First-principles data

When trigonal Li3CaSi8 (lithium calcium silicide) (space group No. 164) is calculated with r2SCAN, the crystallographic density D_x is 2.02 g/cm3, the signed distance to the hull of all other phases (positive above) is 165 meV atom⁻¹, the cohesive energy per atom is 3.73 eV per atom and the N(E_F) is 0.39 per eV per atom. We ran r2SCAN on rhombohedral Mg2MnTi3O8 (magnesium manganese titanium oxide) (space group No. 160) and found that its crystallographic density D_x is 4.07 g/cm3, its signed distance to the hull of all other phases (positive above) is 33 meV atom⁻¹, its cohesive energy per atom is 6.10 eV per atom and its N(E_F) is 0.21 per eV per atom. Experiment gives MnCl2 (R-3m) a density of 2.98 g/cm³ (given as specific gravity). We ran r2SCAN+U+rVV10 on scacchite (MnCl2) and found that its crystallographic density D_x is 3.05 g/cm3 and its signed distance to the hull of all other phases (positive above) is -522 meV atom⁻¹. When monoclinic Co-Ni-Pt-Cu compound Co3Ni2Pt3Cu (space group No. 5) is calculated with r2SCAN, the crystallographic density D_x is 13.86 g/cm3, the signed distance to the hull of all other phases (positive above) is 58 meV atom⁻¹, the cohesive energy per atom is 5.01 eV per atom and the N(E_F) is 0.64 per eV per atom. We ran r2SCAN+D4 on trigonal Li4Cu2Te3 (lithium copper telluride) (space group No. 164) and found that its crystallographic density D_x is 4.81 g/cm3. We ran r2SCAN+U on monoclinic Lu3Cu6ScIn2O12 (space group No. 12) and found that its crystallographic density D_x is 6.79 g/cm3 and its signed distance to the hull of all other phases (positive above) is 35 meV atom⁻¹. When rhombohedral Cs-Au-In compound CsAu3In6 (space group No. 166) is calculated with r2SCAN, the crystallographic density D_x is 8.12 g/cm3, the signed distance to the hull of all other phases (positive above) is 27 meV atom⁻¹, the cohesive energy per atom is 2.83 eV per atom and the N(E_F) is 0.30 per eV per atom. Measurements on NaIO3 (orthorhombic, Pnma) find a density of 4.277 g/cm³. We ran r2SCAN on rhombohedral NaIO3 (space group No. 161) and found that its crystallographic density D_x is 4.22 g/cm3, its signed distance to the hull of all other phases (positive above) is 32 meV atom⁻¹ and its cohesive energy per atom is 3.10 eV per atom.